DFT results

Formula	Method	Remark	Result
O–P bond cleavage in adsorbed PO on Co(0001), leaving O* and P*	RPBE//rev-vdW-DF2	-	activation energy (Ea) relative to the adsorbed reactant state 0.91 eV
dissociation of adsorbed CH3CH2CH2 into CH3CH2CH* and H* on Si-terminated t-MoSi2(112) (tetragonal)	rev-vdW-DF2	this method missed its lab check; the barrier may be too low, as DFT didn't follow the whole path	activation energy (Ea) relative to the adsorbed reactant state 1.44 eV
H–N bond cleavage in adsorbed NH on Cu(111), leaving H* and N*	r²SCAN+rVV10//rev-vdW-DF2	the same calculation in rev-vdW-DF2 missed its lab check	activation energy (Ea) relative to the adsorbed reactant state 2.16 eV
CH4* → CH3* + H* on Ir(111)	RPBE//rev-vdW-DF2	-	activation energy (Ea) relative to the adsorbed reactant state 0.91 eV; transition-state energy relative to the gas-phase reactant 1.00 eV